Computed values

* ordered BaGaAlSe2.5S1.5 (P1): r²SCAN average distance from Se to its 2 nearest neighbors 2.409 Å
* ordered K2PtSe1.5S0.5 (C2): r²SCAN average distance from Se to its 2 nearest neighbors 2.489 Å, average distance from S to its 2 nearest neighbors 2.384 Å
* Ga2AlAsSeS2 (Cm): HSE06 average distance from Se to its 2 nearest neighbors 2.321 Å, average distance from S to its 2 nearest neighbors 2.332 Å
* Cs2MgPbSe3S (Cm): HSE06 average distance from Se to its 2 nearest neighbors 2.643 Å, average distance from S to its 2 nearest neighbors 2.511 Å
* Al2Se3 (Cc): HSE06 average distance from Se to its 2 nearest neighbors 2.394 Å
* K2MgGeSe3S (Cm): r²SCAN average distance from Se to its 2 nearest neighbors 2.497 Å, average distance from S to its 2 nearest neighbors 2.362 Å
* Si4SeS5O2 (P1): r²SCAN average distance from Se to its 2 nearest neighbors 2.264 Å